Simulation summary

* ordered BaIn3.5Al0.5 [P-4m2], V_In^× defect (site 3 of 5), 30-atom cell: HSE06 density of states within about 0.4 eV of the Fermi energy 0.297 states/eV per atom
* Al8NiY2 [P4/mmm], V_Y^× defect, 33-atom cell: LDA density of states within about 0.4 eV of the Fermi energy 0.321 states/eV per atom
* CuRu2Sc3 [P4/mmm]: r²SCAN density of states within about 0.4 eV of the Fermi energy 0.521 states/eV per atom
* Al5RuTi [P4/mmm]: HSE06 density of states within about 0.4 eV of the Fermi energy 0.318 states/eV per atom